Computed values

Formula	Case	Theory	Remark	Result
the aqueous oxidation of the Si-H bond of Si(OSiH3)2(SiH3)-H (a cluster model of silicon's native oxide) by H2O2 with HCl	3 further explicit waters, etchant at 1 mol/L, its parts already together, one-step oxidation	ωB97M-V/C-PCM//B3LYP-D4	this method missed its lab check; the change with temperature is unreliable	log10 of the Eyring rate per bond in s⁻¹ (80 °C, 1 mol/L of preassociated etchant) -8.4
Si-C bond-breaking step in wet etching of low-k SiCOH (modeled by the Si(OH)3-CH3 cluster) by HF in water	etchant 1 mol dm⁻³, 1 additional explicit solvent water, associative mechanism	PBE0-D3(BJ)/SMD//B3LYP-D4	this method missed its lab check; the change with temperature is unreliable	log10 of the Eyring rate per bond in s⁻¹ (80 °C, 1 mol/L of etchant) -13.5
Hf–N bond breaking by HF2⁻(aq) in the HfF3-NH2 cluster model of an oxidized Hf nitride surface	extra explicit waters: 3, etchant: 1 M, path: new group binds to the metal first	ωB97M-V/C-PCM//B3LYP-D4	this method missed its lab check; the change with temperature is unreliable; the metal has fewer neighbors than in many solids, so may react far more easily than its film; the metal may hold too few waters; ωB97M-V's barriers on metals are below measured ones	log10 of the Eyring rate per bond in s⁻¹ (80 °C, 1 mol/L of etchant) 7.0
cleavage of the Si–C bond in Si(OH)3-CH3, a molecular model of low-k organosilicate glass, by the HF2⁻ ion in water	associative pathway, 2 additional explicit waters, etchant concentration 1 mol/L	r2SCAN-D4/SMD//B3LYP-D4	this method missed its lab check; the change with temperature is unreliable	log10 of the Eyring rate per bond in s⁻¹ (80 °C, 1 mol/L of etchant) -9.0
aqueous cleavage of the Si-P bond of SiH2(OH)-PH2 (a cluster model of phosphorus-doped silicon) by OH⁻ with N(CH3)4⁺	1 M pre-complexed etchant, +3 explicit H2O, associative route	ωB97M-V/C-PCM//B3LYP-D4	this method missed its lab check; the change with temperature is unreliable	log10 of the Eyring rate per bond in s⁻¹ (80 °C, 1 mol/L of preassociated etchant) 5.0
the aqueous oxidation of the Ge-Ge bond of Ge(OH)2-Ge on an edge of a ten-atom cage cut from germanium and capped with H, as on a (100) face (a cluster model of germanium) by HO2⁻	3 further explicit waters, etchant at 1 mol/L, multistep oxidation	LC-ωPBE-D3(BJ)/SMD//B3LYP-D4	this method missed its lab check; the change with temperature is unreliable; ωB97M-V's barriers for Ge and SiGe are far above those from measured etch rates	log10 of the Eyring rate per bond in s⁻¹ (80 °C, 1 mol/L of etchant) -2.7
breaking of the Ga-N bond in a cluster model of GaN, GaCl2(H2O)-NH2, on reaction with HF in the aqueous phase	extra explicit waters: 3, etchant: 1 M, path: new group binds to the metal first	PBE0-D3(BJ)/SMD//B3LYP-D4	this method missed its lab check; the change with temperature is unreliable; the metal has fewer neighbors than in many solids, so may react far more easily than its film; the metal may hold too few waters; ωB97M-V's barriers on metals are below measured ones	log10 of the Eyring rate per bond in s⁻¹ (80 °C, 1 mol/L of etchant) 5.1
aqueous cleavage of the Ge-F bond of Ge(OH)3-F by HF with H3O⁺	1 M pre-complexed etchant, +3 explicit H2O, associative route	ωB97M-V/C-PCM//B3LYP-D4	this method missed its lab check; the change with temperature is unreliable	log10 of the Eyring rate per bond in s⁻¹ (80 °C, 1 mol/L of preassociated etchant) 5.8